Sr2NaKCl6 in R3, No. 146 was studied in HSE, where its electron effective mass equals 0.44 m_0.

Within rVV10, C4H4O2 in P21, No. 4 (at p = 2 GPa) is found to have an electron effective mass of 1.65 m_0.

Within DFT-LDA, orthorhombic KCNS (+3% axial strain along [100] at fixed cross-section) is found to have an electron effective mass of 0.81 m_0.

Within rSCAN, SnCu2Cs2Te4 in C222, No. 21 (remark: doubtful: the gap is so narrow that the bands may be inverted) is found to have an electron effective mass of 0.20 m_0.

PbSbAsO6 in P312, No. 149 was studied in DFT-LDA, where its electron effective mass equals 0.38 m_0.

Within rev-vdW-DF2, TaCl4 in C2/m is found to have an electron effective mass of 2.07 m_0.

Within r²SCAN, Mg5S2SeTe2 in Cm is found to have an electron effective mass of 0.23 m_0.

rubidium germanium chloride (RbGeCl3) in Amm2, No. 38 was studied in r²SCAN, where its electron effective mass equals 0.22 m_0.

Within r²SCAN, Zn2KF5 in Immm, No. 71 is found to have an electron effective mass of 0.49 m_0.

Within HLE16, C2N2Te in Cmce, No. 64 (at p = 4.5 GPa) is found to have an electron effective mass of 1.34 m_0.

Within MGGAC, Sc3Cu3SiSe8 in P-4, No. 81 is found to have an electron effective mass of 0.96 m_0.

Li4OBr2 in I4/mmm, No. 139 (ε_biax = +2% in the (110) plane) was studied in GGA-PBEsol, where its electron effective mass equals 0.41 m_0.

Within PBEsol+D3(BJ), 3R-Lu2CCl2 (at p = 1 GPa) is found to have an electron effective mass of 0.42 m_0.

Within HSE, barium fluorosilicate (BaSiF6) in R-3, No. 148 (same cell size and shape as SrSiF6) (remark: doubtful: it relaxed to a cell whose proportions differ from the given one's by over 8%) is found to have an electron effective mass of 0.56 m_0.

Within r²SCAN+D3(BJ), CdClI in P21/m, No. 11 is found to have an electron effective mass of 0.33 m_0.

GaAlAg2S4 in I-42m, No. 121 was studied in MVS, where its electron effective mass equals 0.26 m_0.